DFT results

gas-phase dissociative ionization e⁻ + BH3(SMe2) → BH3⁺ + Me2S + 2 e⁻ by B2GP-PLYP-D3(BJ)//ωB97X-D3(BJ) (remark: not checked against measurements) => thermochemical onset at 0 K 12.85 eV
gas-phase reaction TaF5 → TaF4 + F by a collision-limit estimate on ωB97M(2)//PBE0-D3(BJ) with Lindemann falloff (remark: not checked against measurements) => lg(k_upper / s⁻¹) at 300 °C, 100 Pa of N₂ -34.7
CH2CCHC(CH2)OH adsorbed on Sc/Si-terminated ScSi(010) (axes c < a < b) by r2SCAN+rVV10//rev-vdW-DF2 (remark: the same calculation in rev-vdW-DF2 missed its lab check on binding energies) => G_ads (harmonic), 10 Pa, 200 °C -1.82 eV, G_ads (harmonic), 10 Pa, 300 °C -1.53 eV, G_ads (harmonic), 10 Pa, 400 °C -1.24 eV
Mn substituting for Ir at the Σ5 (310)[001] symmetric tilt grain boundary in IrAl with the CsCl structure, area per solute atom of 0.85 nm² by RPBE (remark: not checked against measurements) => effect of solute on work of separation, per solute atom, Rice-Wang (positive = cohesion-enhancing, negative = embrittling), ground-state solute site on either fracture surface -0.52 eV
B2 nickel monoaluminide, Ru-for-Al substitution by r2SCAN (remark: not checked against measurements) => triply degenerate eigenvalue of the elastic dipole tensor (> 0 for dilatation of the crystal) 1.7 eV
gas-phase dissociation AlH(NEtMe2) → AlH + NEtMe2 by PBE0-D3(BJ)//ωB97X-D3(BJ) (remark: not checked against measurements) => bond dissociation energy at 0 K 0.78 eV
gas-phase reaction SbMe2Ph → SbMe2 + Ph by a collision-limit estimate on ωB97M(2)//PBE0-D3(BJ) (remark: not checked against measurements) => upper bound on log10(k∞/s⁻¹) at 200 °C -14.0, upper bound on log10(k∞/s⁻¹) at 300 °C -8.3, upper bound on log10(k∞/s⁻¹) at 400 °C -4.2
Hf₀.₅Zr₀.₅O₂ with the monoclinic P21/c crystal structure, coherent with the (101) plane of the polar phase at -3% biaxial strain, in its own most stable orientation, one SQS supercell (Hf₁₆Zr₁₆O₆₄) by r2SCAN+rVV10 (remark: the monoclinic phase is strongly distorted) => volume/cation 34.58 Å³, half the trace of the in-plane stress tensor (tensile positive) -3.7 GPa